Relaxed structures from a DFT study of IrCl3 adsorbed on Si-terminated IrSi(011) (axes b < a < c) precovered with 19.1 Ir per nm²

They can include metastable forms and reference structures, such as a clean host or a free molecule. Learned potentials proposed many of the starting structures, and made any amorphous part.

A slab (Cl3Ir79Si48), relaxed in rev-vdW-DF2 with the first 48 atoms held:
130
Lattice="13.176 0 0 -5.5698 11.9409 0 0 0 25" pbc="T T F"
Si 6.923 2.416 6
Si -0.296 2.818 6
Si 2.237 5.401 6
Si 8.194 5.803 6
Si -2.449 8.386 6
Si 3.507 8.788 6
Si 6.04 11.371 6
Si -1.179 11.774 6
Ir 0.398 0.6 6.788
Ir 4.62 2.107 6.788
Ir 8.888 3.585 6.788
Ir -0.066 5.092 6.788
Ir 4.201 6.571 6.788
Ir 8.423 8.078 6.788
Ir -0.485 9.556 6.788
Ir 3.737 11.063 6.788
Ir 6.696 0.194 7.05
Ir 10.963 1.672 7.05
Ir 2.009 3.179 7.05
Ir 6.277 4.657 7.05
Ir -2.677 6.164 7.05
Ir 1.59 7.643 7.05
Ir 5.812 9.15 7.05
Ir -3.096 10.628 7.05
Si 2.703 0.961 7.837
Si 8.66 1.364 7.837
Si 11.193 3.947 7.837
Si 3.973 4.349 7.837
Si 6.506 6.932 7.837
Si -0.713 7.334 7.837
Si 1.82 9.917 7.837
Si 7.777 10.319 7.837
Si 12.434 0.724 8.916
Si 5.215 1.126 8.916
Si 7.747 3.709 8.916
Si 0.528 4.111 8.916
Si 3.061 6.694 8.916
Si 9.018 7.096 8.916
Si -1.625 9.68 8.916
Si 4.331 10.082 8.916
Ir 10.131 0.415 9.704
Ir 1.222 1.894 9.704
Ir 5.444 3.401 9.704
Ir 9.712 4.879 9.704
Ir 0.758 6.386 9.704
Ir 5.025 7.864 9.704
Ir -3.929 9.371 9.704
Ir 0.339 10.849 9.704
Ir 7.519 1.519 9.915
Ir -1.844 7.494 9.896
Ir -2.272 11.918 9.942
Ir -1.382 2.971 10.032
Ir 2.86 4.49 10.04
Ir 7.107 5.95 9.974
Ir 2.432 8.97 10.005
Ir 6.669 10.493 9.986
Si -1.181 5.285 10.651
Si 7.329 8.248 10.717
Si 0.105 8.653 10.732
Si 2.561 11.308 10.727
Si 3.525 2.236 10.846
Si 9.46 2.64 10.841
Si 4.867 5.608 10.789
Si -4.504 11.596 10.796
Si 0.114 1.98 11.818
Si 8.534 4.965 11.795
Si 1.312 5.313 11.819
Si 3.87 7.951 11.798
Si -3.319 8.526 11.81
Si -0.783 11.035 11.77
Si 5.128 11.362 11.808
Si 6.075 2.544 11.877
Ir -2.657 6.203 12.368
Ir 1.476 7.601 12.476
Ir 5.873 9.148 12.521
Ir 10.875 1.657 12.643
Ir 6.801 0.38 12.653
Ir 2.057 3.208 12.73
Ir -0.658 4.136 12.682
Ir -1.151 8.711 12.746
Ir 3.195 10.127 12.652
Ir -3.073 10.823 12.727
Ir 6.281 4.833 12.763
Ir 3.567 5.755 12.798
Ir 8.037 7.341 12.809
Ir 7.37 11.726 12.804
Ir 4.231 1.362 12.959
Ir 8.273 2.86 12.96
Si -0.541 6.497 13.577
Si 8.94 0.571 13.73
Si 5.797 6.989 13.701
Si 8.18 9.555 13.749
Si 4.355 3.609 13.756
Si 2.039 0.934 13.946
Si 1.233 9.568 13.88
Si 10.52 3.71 13.986
Ir -0.613 10.895 14.177
Ir 8.785 5.242 14.339
Ir -0.052 2.059 14.398
Ir 3.695 8.025 14.401
Ir -3.037 7.594 14.665
Ir 1.592 6.44 14.93
Ir 11.136 0.404 15.07
Ir 5.952 9.763 15.145
Ir 6.662 2.023 15.24
Ir 3.532 10.579 15.216
Ir -0.435 4.688 15.26
Ir 1.965 3.806 15.373
Ir 6.347 4.757 15.51
Ir 3.879 5.519 15.522
Ir -2.87 10.161 15.46
Ir -5.18 11.389 15.472
Ir -0.643 7.296 15.808
Ir 5.833 7.336 15.936
Ir 4.396 0.528 16.003
Ir 10.989 2.85 16.049
Ir 4.432 3.078 16.006
Ir 8.125 8.695 15.984
Ir 1.555 8.827 15.992
Ir 8.903 1.147 16.061
Ir 1.248 11.453 16.088
Ir 2.063 1.403 16.183
Ir 8.503 3.64 16.362
Ir 10.476 5.489 16.365
Ir -0.68 9.93 16.738
Ir 7.99 6.163 16.875
Ir -2.743 8.125 17.172
Cl -2.164 6.198 18.583
Cl -1.791 9.622 18.811
Cl 7.065 6.715 18.86

A slab (Cl3Ir79Si48), relaxed in rev-vdW-DF2 with the first 48 atoms held:
130
Lattice="13.176 0 0 -5.5698 11.9409 0 0 0 25" pbc="T T F"
Si 6.923 2.416 6
Si -0.296 2.818 6
Si 2.237 5.401 6
Si 8.194 5.803 6
Si -2.449 8.386 6
Si 3.507 8.788 6
Si 6.04 11.371 6
Si -1.179 11.774 6
Ir 0.398 0.6 6.788
Ir 4.62 2.107 6.788
Ir 8.888 3.585 6.788
Ir -0.066 5.092 6.788
Ir 4.201 6.571 6.788
Ir 8.423 8.078 6.788
Ir -0.485 9.556 6.788
Ir 3.737 11.063 6.788
Ir 6.696 0.194 7.05
Ir 10.963 1.672 7.05
Ir 2.009 3.179 7.05
Ir 6.277 4.657 7.05
Ir -2.677 6.164 7.05
Ir 1.59 7.643 7.05
Ir 5.812 9.15 7.05
Ir -3.096 10.628 7.05
Si 2.703 0.961 7.837
Si 8.66 1.364 7.837
Si 11.193 3.947 7.837
Si 3.973 4.349 7.837
Si 6.506 6.932 7.837
Si -0.713 7.334 7.837
Si 1.82 9.917 7.837
Si 7.777 10.319 7.837
Si 12.434 0.724 8.916
Si 5.215 1.126 8.916
Si 7.747 3.709 8.916
Si 0.528 4.111 8.916
Si 3.061 6.694 8.916
Si 9.018 7.096 8.916
Si -1.625 9.68 8.916
Si 4.331 10.082 8.916
Ir 10.131 0.415 9.704
Ir 1.222 1.894 9.704
Ir 5.444 3.401 9.704
Ir 9.712 4.879 9.704
Ir 0.758 6.386 9.704
Ir 5.025 7.864 9.704
Ir -3.929 9.371 9.704
Ir 0.339 10.849 9.704
Ir 7.539 1.525 9.917
Ir 7.103 5.96 9.916
Ir -1.848 7.501 9.936
Ir -1.373 3 10.031
Ir 2.858 4.51 9.981
Ir 2.439 8.958 10.028
Ir 6.663 10.462 10.025
Ir -2.261 11.927 9.999
Si 3.52 2.279 10.749
Si -1.243 5.338 10.737
Si 4.841 5.65 10.747
Si 2.606 11.273 10.707
Si 9.495 2.668 10.768
Si 0.13 8.616 10.798
Si -4.502 11.571 10.816
Si 7.315 8.217 10.852
Si 8.604 5.133 11.727
Si 0.057 1.967 11.805
Si 6.06 2.511 11.807
Si 1.318 5.357 11.803
Si 3.949 7.937 11.832
Si -0.809 10.941 11.785
Si 5.121 11.31 11.822
Si -3.317 8.538 11.873
Ir 6.744 0.291 12.477
Ir 2.023 3.149 12.524
Ir 6.306 4.835 12.525
Ir 10.855 1.64 12.585
Ir 1.533 7.607 12.594
Ir -0.625 4.163 12.675
Ir -2.581 6.361 12.671
Ir 5.87 9.217 12.721
Ir 3.158 10.093 12.7
Ir 4.215 1.351 12.837
Ir 8.24 2.773 12.767
Ir 3.544 5.695 12.764
Ir -3.068 10.814 12.817
Ir 7.372 11.725 12.812
Ir -1.097 8.775 12.857
Ir 8.017 7.348 12.972
Si 8.852 0.558 13.644
Si -0.395 6.499 13.7
Si 8.153 9.599 13.739
Si 2.034 1.009 13.842
Si 4.375 3.562 13.78
Si 10.625 3.665 13.968
Si 1.188 9.556 13.987
Ir 8.721 4.962 14.114
Si 6.016 6.752 14.199
Ir -0.593 11.046 14.276
Ir -0.058 2.04 14.382
Ir 3.914 7.96 14.358
Ir 6.064 1.511 14.984
Ir 1.808 6.31 15.038
Ir 10.984 0.505 15.057
Ir 6.448 4.001 15.052
Ir 2.319 3.747 15.17
Ir -0.189 4.55 15.25
Ir -2.539 8.094 15.172
Ir 3.461 10.624 15.233
Ir 5.851 9.838 15.365
Ir 4.259 5.496 15.499
Ir -2.995 10.712 15.586
Ir 7.742 11.501 15.577
Ir 8.607 1.334 15.854
Ir 10.516 5.547 15.913
Ir 8.308 8.989 15.947
Ir 7.873 6.474 15.963
Ir -0.445 7.042 16.025
Ir 1.688 8.714 16.044
Ir 2.08 1.408 16.094
Ir 10.882 2.868 16.065
Ir 1.235 11.311 16.228
Ir -0.781 9.59 16.426
Ir 4.375 0.275 16.487
Ir 4.423 2.858 16.509
Ir 5.521 7.604 16.466
Ir 8.61 3.948 16.58
Ir 6.095 5.096 17.369
Cl 4.249 3.941 18.565
Cl 6.078 7.163 18.736
Cl 7.776 3.838 18.772

A slab (Cl3Ir79Si48), relaxed in rev-vdW-DF2 with the first 48 atoms held:
130
Lattice="13.176 0 0 -5.5698 11.9409 0 0 0 25" pbc="T T F"
Si 6.923 2.416 6
Si -0.296 2.818 6
Si 2.237 5.401 6
Si 8.194 5.803 6
Si -2.449 8.386 6
Si 3.507 8.788 6
Si 6.04 11.371 6
Si -1.179 11.774 6
Ir 0.398 0.6 6.788
Ir 4.62 2.107 6.788
Ir 8.888 3.585 6.788
Ir -0.066 5.092 6.788
Ir 4.201 6.571 6.788
Ir 8.423 8.078 6.788
Ir -0.485 9.556 6.788
Ir 3.737 11.063 6.788
Ir 6.696 0.194 7.05
Ir 10.963 1.672 7.05
Ir 2.009 3.179 7.05
Ir 6.277 4.657 7.05
Ir -2.677 6.164 7.05
Ir 1.59 7.643 7.05
Ir 5.812 9.15 7.05
Ir -3.096 10.628 7.05
Si 2.703 0.961 7.837
Si 8.66 1.364 7.837
Si 11.193 3.947 7.837
Si 3.973 4.349 7.837
Si 6.506 6.932 7.837
Si -0.713 7.334 7.837
Si 1.82 9.917 7.837
Si 7.777 10.319 7.837
Si 12.434 0.724 8.916
Si 5.215 1.126 8.916
Si 7.747 3.709 8.916
Si 0.528 4.111 8.916
Si 3.061 6.694 8.916
Si 9.018 7.096 8.916
Si -1.625 9.68 8.916
Si 4.331 10.082 8.916
Ir 10.131 0.415 9.704
Ir 1.222 1.894 9.704
Ir 5.444 3.401 9.704
Ir 9.712 4.879 9.704
Ir 0.758 6.386 9.704
Ir 5.025 7.864 9.704
Ir -3.929 9.371 9.704
Ir 0.339 10.849 9.704
Ir 7.521 1.523 9.915
Ir -1.842 7.496 9.894
Ir -2.266 11.921 9.944
Ir -1.385 2.974 10.027
Ir 2.863 4.495 10.042
Ir 7.104 5.948 9.963
Ir 2.432 8.971 10.006
Ir 6.671 10.491 10.008
Si -1.186 5.289 10.653
Si 0.101 8.655 10.744
Si 2.559 11.313 10.726
Si 3.531 2.242 10.843
Si 9.455 2.652 10.848
Si 4.877 5.607 10.798
Si 7.327 8.238 10.753
Si -4.495 11.598 10.791
Si 0.112 1.993 11.808
Si 8.541 4.992 11.799
Si 1.309 5.314 11.816
Si 3.884 7.958 11.797
Si -3.308 8.539 11.814
Si -0.762 11.046 11.779
Si 5.121 11.375 11.816
Si 6.093 2.571 11.881
Ir -2.645 6.23 12.379
Ir 1.482 7.6 12.479
Ir 10.866 1.679 12.635
Ir 5.874 9.178 12.585
Ir 3.189 10.133 12.648
Ir 6.803 0.392 12.658
Ir 2.066 3.215 12.721
Ir -0.665 4.135 12.671
Ir -3.046 10.843 12.723
Ir 6.295 4.867 12.781
Ir 3.565 5.752 12.794
Ir -1.138 8.714 12.778
Ir 7.369 11.74 12.785
Ir 4.247 1.385 12.947
Ir 8.054 7.368 12.863
Ir 8.268 2.869 12.956
Si -0.525 6.498 13.591
Si 8.931 0.59 13.742
Si 8.183 9.607 13.7
Si 4.373 3.617 13.763
Si 5.828 7.004 13.775
Si 2.061 0.945 13.927
Si 1.219 9.568 13.875
Si 10.589 3.652 14.118
Ir -0.608 10.918 14.2
Ir 8.825 5.206 14.309
Ir -0.021 2.046 14.384
Ir 3.719 8.026 14.371
Ir -3.012 7.586 14.686
Ir 1.625 6.43 14.935
Ir 11.129 0.444 15.048
Ir -0.358 4.674 15.219
Ir 5.885 9.764 15.241
Ir 3.49 10.575 15.206
Ir 6.691 1.988 15.271
Ir 2.013 3.77 15.373
Ir -2.885 10.174 15.429
Ir 6.388 4.774 15.516
Ir 3.909 5.509 15.508
Ir -5.225 11.375 15.472
Ir -0.641 7.276 15.848
Ir 8.105 8.763 15.899
Ir 4.435 0.526 16.048
Ir 4.478 3.074 16.016
Ir 5.829 7.317 16.023
Ir 1.556 8.806 15.982
Ir 8.903 1.106 16.111
Ir 2.079 1.349 16.171
Ir 11.078 2.736 16.194
Ir 1.238 11.41 16.169
Ir 8.526 3.604 16.316
Ir 10.617 5.447 16.378
Ir 8.136 6.198 16.708
Ir -0.718 9.85 16.718
Ir -2.88 7.991 17.216
Cl -1.728 4.164 18.198
Cl 8.714 7.106 18.832
Cl -1.587 9.256 18.827

A slab (Cl3Ir79Si48), relaxed in rev-vdW-DF2 with the first 48 atoms held:
130
Lattice="13.176 0 0 -5.5698 11.9409 0 0 0 25" pbc="T T F"
Si 6.923 2.416 6
Si -0.296 2.818 6
Si 2.237 5.401 6
Si 8.194 5.803 6
Si -2.449 8.386 6
Si 3.507 8.788 6
Si 6.04 11.371 6
Si -1.179 11.774 6
Ir 0.398 0.6 6.788
Ir 4.62 2.107 6.788
Ir 8.888 3.585 6.788
Ir -0.066 5.092 6.788
Ir 4.201 6.571 6.788
Ir 8.423 8.078 6.788
Ir -0.485 9.556 6.788
Ir 3.737 11.063 6.788
Ir 6.696 0.194 7.05
Ir 10.963 1.672 7.05
Ir 2.009 3.179 7.05
Ir 6.277 4.657 7.05
Ir -2.677 6.164 7.05
Ir 1.59 7.643 7.05
Ir 5.812 9.15 7.05
Ir -3.096 10.628 7.05
Si 2.703 0.961 7.837
Si 8.66 1.364 7.837
Si 11.193 3.947 7.837
Si 3.973 4.349 7.837
Si 6.506 6.932 7.837
Si -0.713 7.334 7.837
Si 1.82 9.917 7.837
Si 7.777 10.319 7.837
Si 12.434 0.724 8.916
Si 5.215 1.126 8.916
Si 7.747 3.709 8.916
Si 0.528 4.111 8.916
Si 3.061 6.694 8.916
Si 9.018 7.096 8.916
Si -1.625 9.68 8.916
Si 4.331 10.082 8.916
Ir 10.131 0.415 9.704
Ir 1.222 1.894 9.704
Ir 5.444 3.401 9.704
Ir 9.712 4.879 9.704
Ir 0.758 6.386 9.704
Ir 5.025 7.864 9.704
Ir -3.929 9.371 9.704
Ir 0.339 10.849 9.704
Ir 7.526 1.522 9.895
Ir 7.097 5.946 9.932
Ir -1.851 7.492 9.931
Ir 3.32 0.002 10.002
Ir -1.373 3.004 10.006
Ir 2.863 4.514 9.977
Ir 2.432 8.95 10.034
Ir 6.664 10.463 10.033
Si 3.521 2.302 10.732
Si 9.474 2.681 10.738
Si -1.243 5.336 10.736
Si 2.6 11.273 10.676
Si 4.859 5.622 10.808
Si 7.321 8.208 10.832
Si 0.115 8.607 10.822
Si -4.508 11.586 10.784
Si 0.061 1.969 11.786
Si 6.052 2.56 11.818
Si 8.592 5.091 11.75
Si 1.342 5.355 11.806
Si 3.921 7.925 11.836
Si -0.807 10.935 11.795
Si 5.108 11.292 11.81
Si -3.299 8.5 11.876
Ir 6.738 0.315 12.446
Ir 10.853 1.638 12.472
Ir 2.03 3.144 12.524
Ir 1.531 7.597 12.621
Ir 8.244 2.777 12.748
Ir -0.618 4.155 12.667
Ir 6.302 4.847 12.707
Ir -2.575 6.342 12.684
Ir 5.85 9.177 12.713
Ir 3.152 10.122 12.676
Ir -3.108 10.787 12.702
Ir 4.21 1.314 12.779
Ir 3.577 5.708 12.847
Ir 7.341 11.696 12.775
Ir 8.023 7.332 12.937
Ir -1.091 8.791 12.894
Si 8.838 0.547 13.572
Si -0.405 6.502 13.714
Si 8.154 9.574 13.738
Si 2.066 0.966 13.825
Si 4.523 3.499 13.889
Si 10.586 3.622 13.895
Si 5.875 6.908 13.977
Si 1.228 9.572 14.006
Ir 8.723 4.956 14.156
Ir -0.038 2.022 14.321
Ir -0.505 11.071 14.274
Ir 3.796 8.069 14.403
Ir 10.961 0.499 14.911
Ir 6.022 1.666 14.861
Ir 2.398 3.834 15.114
Ir 1.839 6.366 15.058
Ir -0.088 4.552 15.207
Ir -2.675 8.024 15.282
Ir 5.814 9.841 15.34
Ir 3.394 10.675 15.267
Ir 6.499 4.225 15.465
Ir 4.327 5.597 15.493
Ir -3.017 10.725 15.451
Ir 7.718 11.552 15.516
Ir 8.655 1.332 15.784
Ir -2.464 5.432 15.877
Ir 11.04 2.828 15.967
Ir 8.293 6.537 16.016
Ir -0.426 7.092 16.012
Ir 8.261 9.09 16.002
Ir 2.042 1.468 16.055
Ir 1.649 8.788 16.09
Ir 5.965 7.482 16.212
Ir 4.295 0.317 16.363
Ir -0.871 9.606 16.397
Ir 4.314 2.887 16.514
Ir 1.166 11.345 16.471
Ir 8.787 3.99 16.643
Ir 6.78 2.336 17.3
Cl 7.156 0.206 18.61
Cl 4.842 3.262 18.742
Cl 8.4 3.402 18.886

A slab (Ir78Si48), relaxed in rev-vdW-DF2 with the first 48 atoms held:
126
Lattice="13.176 0 0 -5.5698 11.9409 0 0 0 25" pbc="T T F"
Si 6.923 2.416 6
Si -0.296 2.818 6
Si 2.237 5.401 6
Si 8.194 5.803 6
Si -2.449 8.386 6
Si 3.507 8.788 6
Si 6.04 11.371 6
Si -1.179 11.774 6
Ir 0.398 0.6 6.788
Ir 4.62 2.107 6.788
Ir 8.888 3.585 6.788
Ir -0.066 5.092 6.788
Ir 4.201 6.571 6.788
Ir 8.423 8.078 6.788
Ir -0.485 9.556 6.788
Ir 3.737 11.063 6.788
Ir 6.696 0.194 7.05
Ir 10.963 1.672 7.05
Ir 2.009 3.179 7.05
Ir 6.277 4.657 7.05
Ir -2.677 6.164 7.05
Ir 1.59 7.643 7.05
Ir 5.812 9.15 7.05
Ir -3.096 10.628 7.05
Si 2.703 0.961 7.837
Si 8.66 1.364 7.837
Si 11.193 3.947 7.837
Si 3.973 4.349 7.837
Si 6.506 6.932 7.837
Si -0.713 7.334 7.837
Si 1.82 9.917 7.837
Si 7.777 10.319 7.837
Si 12.434 0.724 8.916
Si 5.215 1.126 8.916
Si 7.747 3.709 8.916
Si 0.528 4.111 8.916
Si 3.061 6.694 8.916
Si 9.018 7.096 8.916
Si -1.625 9.68 8.916
Si 4.331 10.082 8.916
Ir 10.131 0.415 9.704
Ir 1.222 1.894 9.704
Ir 5.444 3.401 9.704
Ir 9.712 4.879 9.704
Ir 0.758 6.386 9.704
Ir 5.025 7.864 9.704
Ir -3.929 9.371 9.704
Ir 0.339 10.849 9.704
Ir 7.535 1.529 9.913
Ir 7.104 5.955 9.942
Ir -1.85 7.498 9.909
Ir -1.366 3.005 10.026
Ir 2.866 4.512 9.995
Ir 2.434 8.965 10.022
Ir -2.265 11.917 9.976
Ir 6.665 10.466 10.051
Si -1.24 5.342 10.729
Si 2.594 11.284 10.701
Si 3.528 2.268 10.753
Si 9.498 2.669 10.756
Si 4.861 5.636 10.784
Si 0.104 8.624 10.793
Si -4.488 11.572 10.809
Si 7.321 8.217 10.857
Si 8.583 5.083 11.744
Si 0.091 1.985 11.808
Si 6.063 2.549 11.827
Si 1.335 5.366 11.8
Si 3.938 7.976 11.82
Si -0.81 10.978 11.785
Si 5.123 11.31 11.823
Si -3.32 8.561 11.879
Ir 6.747 0.324 12.491
Ir 10.882 1.637 12.543
Ir 2.083 3.199 12.581
Ir -2.581 6.384 12.605
Ir 1.526 7.614 12.556
Ir -0.608 4.173 12.669
Ir 6.306 4.836 12.672
Ir 3.148 10.132 12.696
Ir 8.262 2.782 12.755
Ir 3.592 5.766 12.81
Ir 5.858 9.208 12.756
Ir -3.06 10.816 12.821
Ir 7.393 11.721 12.796
Ir 4.226 1.376 12.851
Ir -1.086 8.795 12.875
Ir 8.022 7.367 12.981
Si 8.856 0.558 13.634
Si 4.37 3.597 13.736
Si -0.435 6.527 13.662
Si 2 1.024 13.81
Si 8.16 9.596 13.803
Si 10.632 3.604 13.947
Si 1.156 9.585 13.938
Si 5.835 6.875 13.958
Ir 8.802 4.982 14.115
Ir -0.603 11.081 14.262
Ir -0.109 2.063 14.393
Ir 3.755 8.052 14.386
Ir 10.929 0.496 15.008
Ir 6.23 1.607 15.023
Ir 1.713 6.386 14.998
Ir 2.062 3.813 15.187
Ir -2.779 8.033 15.221
Ir -0.328 4.624 15.253
Ir 3.404 10.633 15.262
Ir 6.423 4.234 15.375
Ir 5.784 9.79 15.406
Ir 4.124 5.505 15.503
Ir 7.659 11.534 15.544
Ir -3.046 10.768 15.56
Ir 8.615 1.366 15.869
Ir 4.288 2.937 16.018
Ir 8.178 6.54 15.951
Ir -0.54 7.141 15.976
Ir 1.583 8.781 16.026
Ir 1.987 1.414 16.07
Ir 10.893 2.839 16.061
Ir 10.554 5.49 16.075
Ir 8.223 9.099 16.072
Ir 5.84 7.382 16.193
Ir 1.173 11.331 16.285
Ir 4.349 0.391 16.372
Ir -0.883 9.648 16.427
Ir 8.593 3.931 16.508
